Task: estimate the rev-vdW-DF2//r²SCAN+rVV10 result for the etch reaction LaF3(s) + 3 Hdmae(g) → La(dmae)3(g) + 3 HF(g) (dmae = 2-dimethylaminoethoxide) of bulk solid phase of LaF3 (P-3c1) (remark: only r2SCAN+rVV10 has a lab check's verdict).
Answer: overall reaction energy per atom removed 4.55 eV

Q: What does ωB97M-V//r²SCAN+rVV10 give for the reaction Al* + 3 F* + PEt3(g) → AlF3(PEt3)(g) at the added Al atom (originally bonded to 5 F) on α-AlF3(01-12) + 1 AlF3 (surface area of 1.92 nm² per cell) (remark: not checked against measurements)?
A: The overall reaction energy per atom removed is 1.67 eV.

Task: estimate the RPBE//r²SCAN+rVV10 result for the reaction La* + 3 Cl* + NH3(g) → La vacancy + LaCl2(NH2)(g) + HCl(g) at a top La atom (originally bonded to 8 Cl) on (10-10) LaCl3 surface (surface area of 1.96 nm² per cell) (remark: r2SCAN+rVV10 missed its lab check on which materials etch).
Answer: overall reaction energy per atom removed 3.52 eV

Task: estimate the rev-vdW-DF2//r²SCAN+rVV10 result for the reaction Zr* + 4 F* + Zn(C2H5)2(g) → Zr vacancy + ZrF3(C2H5)(g) + ZnF(C2H5)(g) at a top Zr atom (originally bonded to 6 F) on amorphous-phase ZrF4 (surface area of 1.39 nm² per cell) (remark: r2SCAN+rVV10 missed its lab check on which materials etch; one site of one small amorphous model).
Answer: overall reaction energy per atom removed 3.51 eV

Task: estimate the ωB97M-V//r²SCAN+rVV10 result for the etch reaction GaF3(s) + Hdmae(g) → GaF2(dmae)(g) + HF(g) (dmae = 2-dimethylaminoethoxide) of bulk solid phase of GaF3 (R-3c) (remark: only r2SCAN+rVV10 has a lab check's verdict).
Answer: overall reaction energy per atom removed 1.69 eV

Task: estimate the HSE06-D3(BJ)//r²SCAN+rVV10 result for the etch reaction NiF2(s) + C2H6(g) → NiF(C2H5)(g) + HF(g) of bulk solid phase of NiF2 (P42/mnm) (remark: only r2SCAN+rVV10 has a lab check's verdict; another spin state is close in energy).
Answer: overall reaction energy per atom removed 4.70 eV

Task: estimate the ωB97M-V//r²SCAN+rVV10 result for the etch reaction NiO(s) + 2 HCl(g) + 2 pyridine(g) → NiCl2(py)2(g) + H2O(g) (py = pyridine) of bulk solid phase of NiO (Fm-3m) (remark: only r2SCAN+rVV10 has a lab check's verdict; a structure isn't fully relaxed; another spin state is close in energy).
Answer: overall reaction energy per atom removed -1.57 eV

Task: estimate the ωB97M-V//r²SCAN+rVV10 result for the reaction Hf* + 4 F* + 4 HCOOH(g) → Hf vacancy + Hf(HCOO)4(g) + 4 HF(g) at a top Hf atom (originally bonded to 6 F; already out on the surface, 6.3 Å from its lattice site) on fluorinated m-HfO2(-111), F areal density 18.3 × 10¹⁴ cm⁻² (rebuilt surface, 1.31 nm² simulation cell) (remark: r2SCAN+rVV10 missed its lab check on which materials etch; the last uptake includes an O atom's return to its site; the surface has many rebuilt forms, and lower ones may exist; the surface is metastable, as it has a lower form).
Answer: overall reaction energy per atom removed 3.07 eV

Q: What does RPBE//r²SCAN+rVV10 give for the etch reaction MnCl2(s) + 2 C2H6(g) → Mn(C2H5)2(g) + 2 HCl(g) of bulk solid phase of MnCl2 (R-3m) (remark: only r2SCAN+rVV10 has a lab check's verdict)?
A: The overall reaction energy per atom removed is 5.38 eV.

Task: estimate the HSE06-D3(BJ)//r²SCAN+rVV10 result for the reaction Zn* + 2 F* + HCl(g) → Zn vacancy + ZnFCl(g) + HF(g) at a top Zn atom (originally bonded to 5 F) on (101) ZnF2 surface (surface area of 1.32 nm² per cell) (remark: r2SCAN+rVV10 missed its lab check on which materials etch).
Answer: overall reaction energy per atom removed 2.75 eV

Task: estimate the ωB97M-V//r²SCAN+rVV10 result for the reaction Cu* + Cl* + CO(g) → Cu vacancy + CuCl(CO)(g) at a top Cu atom (originally bonded to 3 Cl) on CuCl(110) (1.60 nm² cell) (remark: not checked against measurements; the whole slab distorted, so it may not be the real surface).
Answer: overall reaction energy per atom removed 1.13 eV

Task: estimate the HSE06-D3(BJ)//r²SCAN+rVV10 result for the reaction Cu* + HCl(g) + CO(g) → Cu vacancy holding 1 H + CuCl(CO)(g) at a top Cu atom (originally bonded to 1 O) on bare (111) facet of Cu2O (surface area of 1.24 nm² per cell) (remark: not checked against measurements; its electronic state is in doubt).
Answer: overall reaction energy per atom removed 0.44 eV

Q: What does rev-vdW-DF2//r²SCAN+rVV10 give for the etch reaction CdF2(s) + 2 CH3OH(g) → Cd(OCH3)2(g) + 2 HF(g) of bulk solid phase of CdF2 (Fm-3m) (remark: only r2SCAN+rVV10 has a lab check's verdict)?
A: The overall reaction energy per atom removed is 3.28 eV.

Q: What does r²SCAN+rVV10 give for the etch reaction PdCl2(s) + C2H6(g) → PdCl(C2H5)(g) + HCl(g) of bulk solid phase of PdCl2 (Pnnm)?
A: The overall reaction energy per atom removed is 2.92 eV.

Q: What does rev-vdW-DF2//r²SCAN+rVV10 give for the reaction Hf* + 4 F* + 3 H2(g) → HfH3F(g) + 3 HF(g) at the added Hf atom (originally bonded to 6 F) on HfF4(100) carrying one additional HfF4 formula unit (surface area of 1.52 nm² per cell) (remark: r2SCAN+rVV10 missed its lab check on which materials etch)?
A: The overall reaction energy per atom removed is 8.21 eV.

Task: estimate the r²SCAN+rVV10 result for the reaction Hf* + 4 Cl* + 4 NH3(g) → Hf vacancy + Hf(NH2)4(g) + 4 HCl(g) at a top Hf atom (originally bonded to 4 O and 3 Cl) on surface-chlorinated monoclinic HfO2(-111) (Cl coverage: 9.2 atoms/nm²) (surface area of 1.31 nm² per cell) (remark: this method missed its lab check on which materials etch; includes the strain of a crowded layer; may include a rearrangement of the surface).
Answer: overall reaction energy per atom removed 5.79 eV

Task: estimate the r²SCAN+rVV10 result for the etch reaction InF3(s) + en(g) → InF3(en)(g) (en = ethylenediamine) of bulk solid phase of InF3 (R-3c).
Answer: overall reaction energy per atom removed 1.37 eV

Q: What does ωB97M-V//r²SCAN+rVV10 give for the etch reaction SnF4(s) + 2 PEt3(g) → SnF4(PEt3)2(g) of bulk solid phase of SnF4 (I4/mmm) (remark: only r2SCAN+rVV10 has a lab check's verdict)?
A: The overall reaction energy per atom removed is -0.82 eV.

Q: What does r²SCAN+rVV10 give for the reaction Cr* + 3 F* + Hhfac(g) → Cr vacancy + CrF2(hfac)(g) + HF(g) at a top Cr atom (originally bonded to 5 F) on CrF3(01-12) at its fivefold site (1.27 nm² cell) (remark: this method missed its lab check on which materials etch; includes a rearrangement of the surface)?
A: The overall reaction energy per atom removed is 5.60 eV.

Task: estimate the rev-vdW-DF2//r²SCAN+rVV10 result for the etch reaction ScF3(s) + NMe3(g) → ScF3(NMe3)(g) of bulk solid phase of ScF3 (Pm-3m) (remark: only r2SCAN+rVV10 has a lab check's verdict).
Answer: overall reaction energy per atom removed 1.67 eV

Task: estimate the ωB97M-V//r²SCAN+rVV10 result for the reaction Hf* + 4 F* + 4 SiH4(g) → Hf vacancy + HfH4(g) + 4 SiH3F(g) at a top Hf atom (originally bonded to 6 F) on amorphous-phase HfF4 (surface area of 1.39 nm² per cell) (remark: r2SCAN+rVV10 missed its lab check on which materials etch; one site of one small amorphous model).
Answer: overall reaction energy per atom removed 7.65 eV

Q: What does RPBE//r²SCAN+rVV10 give for the reaction Ba* + 2 F* + HCOOH(g) → Ba vacancy + BaF(HCOO)(g) + HF(g) at a top Ba atom (originally bonded to 7 F) on (111) BaF2 surface (surface area of 1.48 nm² per cell) (remark: r2SCAN+rVV10 missed its lab check on which materials etch)?
A: The overall reaction energy per atom removed is 4.17 eV.

Q: What does RPBE//r²SCAN+rVV10 give for the reaction Ga* + 3 HCl(g) + NMe3(g) → Ga vacancy holding 3 H + GaCl3(NMe3)(g) at a top Ga atom (originally bonded to 3 O) on clean β-Ga2O3(010) surface (surface area of 1.37 nm² per cell) (remark: not checked against measurements; the surface is metastable, as it has a lower form)?
A: The overall reaction energy per atom removed is -4.98 eV.

Q: What does HSE06-D3(BJ)//r²SCAN+rVV10 give for the etch reaction 1/2 Y2O3(s) + 3 CH3SH(g) → Y(SCH3)3(g) + 1.5 H2O(g) of bulk solid phase of Y2O3 (Ia-3) (remark: only r2SCAN+rVV10 has a lab check's verdict)?
A: The overall reaction energy per atom removed is 3.77 eV.

Q: What does HSE06-D3(BJ)//r²SCAN+rVV10 give for the reaction Sn* + 4 F* + SiI4(g) → Sn vacancy + SnF3I(g) + SiFI3(g) at a top Sn atom (originally bonded to 5 O and 1 F) on fluorinated rutile SnO2(110), with 9.3 F per nm² (1.29 nm² cell) (remark: r2SCAN+rVV10 missed its lab check on which materials etch; sensitive to the slab's thickness)?
A: The overall reaction energy per atom removed is 4.50 eV.

Task: estimate the HSE06-D3(BJ)//r²SCAN+rVV10 result for the etch reaction 1/2 La2O3(s) + 3 HCl(g) + pyridine(g) → LaCl3(py)(g) + 1.5 H2O(g) (py = pyridine) of bulk solid phase of La2O3 (P-3m1) (remark: only r2SCAN+rVV10 has a lab check's verdict).
Answer: overall reaction energy per atom removed -0.80 eV

Q: What does HSE06-D3(BJ)//r²SCAN+rVV10 give for the reaction Fe* + 2 Cl* + 2 CO(g) → Fe vacancy + FeCl2(CO)2(g) at a top Fe atom (originally bonded to 5 Cl) on FeCl2(10-14) (1.50 nm² cell) (remark: not checked against measurements; includes a rearrangement of the surface; the vacancy's form may be peculiar to r2SCAN+rVV10)?
A: The overall reaction energy per atom removed is 2.31 eV.

Q: What does HSE06-D3(BJ)//r²SCAN+rVV10 give for the reaction Co* + 2 Cl* + N2H4(g) → CoCl2(N2H4)(g) at the added Co atom (originally bonded to 4 Cl) on CoCl2(10-14) carrying one additional CoCl2 formula unit (surface area of 1.49 nm² per cell) (remark: not checked against measurements)?
A: The overall reaction energy per atom removed is 0.15 eV.

Task: estimate the RPBE//r²SCAN+rVV10 result for the reaction Mg* + 2 Cl* + dmpe(g) → Mg vacancy + MgCl2(dmpe)(g) (dmpe = 1,2-bis(dimethylphosphino)ethane) at a top Mg atom (originally bonded to 5 Cl) on (10-14) MgCl2 surface (surface area of 1.56 nm² per cell) (remark: not checked against measurements).
Answer: overall reaction energy per atom removed 0.61 eV

Task: estimate the rev-vdW-DF2//r²SCAN+rVV10 result for the reaction In* + 3 F* + 3 Htfac(g) → In vacancy + In(tfac)3(g) + 3 HF(g) (tfac = trifluoroacetylacetonate) at a top In atom (originally bonded to 3 O and 3 F) on fluorinated (111) surface of cubic bixbyite In2O3, 3.4 F atoms/nm² (surface area of 1.78 nm² per cell) (remark: r2SCAN+rVV10 missed its lab check on which materials etch).
Answer: overall reaction energy per atom removed 4.15 eV

Task: estimate the r²SCAN+rVV10 result for the etch reaction PbF2(s) + HNMe2(g) → PbF(NMe2)(g) + HF(g) of bulk solid phase of PbF2 (Fm-3m).
Answer: overall reaction energy per atom removed 3.27 eV

Task: estimate the rev-vdW-DF2//r²SCAN+rVV10 result for the reaction Ca* + 2 F* + 2 PMe3(g) → Ca vacancy + CaF2(PMe3)2(g) at a top Ca atom (originally bonded to 7 F) on (111) CaF2 surface (surface area of 1.52 nm² per cell) (remark: not checked against measurements).
Answer: overall reaction energy per atom removed 4.43 eV